Simulation summary

We ran HSE06 hybrid DFT on NiBi3 (Pnma) (r2SCAN structure, axes b < a < c) (remark: without dispersion, so weakly bound layers or chains may lie too far apart) and found that its ballistic-limit conductance per cross-sectional area, current crossing the (111) plane is 0.417 ×10¹⁵ S/m². We ran r2SCAN meta-GGA on La2Sn5 (Cmmm) (r2SCAN structure, axes a < c < b) and found that its ballistic-limit conductance per cross-sectional area, current crossing the (111) plane is 0.302 ×10¹⁵ S/m². When La2Ir3Ge5 (Ibam) (r2SCAN structure, axes c < a < b) is calculated with HSE06 hybrid DFT, the ballistic-limit conductance per cross-sectional area, current crossing the (001) plane is 0.228 ×10¹⁵ S/m², the ballistic-limit conductance per cross-sectional area, current crossing the (100) plane is 0.199 ×10¹⁵ S/m², the ballistic-limit conductance per cross-sectional area, current crossing the (010) plane is 0.219 ×10¹⁵ S/m², the ballistic-limit conductance per cross-sectional area, current crossing the (110) plane is 0.221 ×10¹⁵ S/m², the ballistic-limit conductance per cross-sectional area, current crossing the (101) plane is 0.221 ×10¹⁵ S/m² and the ballistic-limit conductance per cross-sectional area, current crossing the (011) plane is 0.234 ×10¹⁵ S/m². We ran HSE06 hybrid DFT on WAlB (tungsten aluminum boride) (Cmcm) (r2SCAN structure, axes c < a < b) and found that its ballistic-limit conductance per cross-sectional area, current crossing the (111) plane is 0.359 ×10¹⁵ S/m².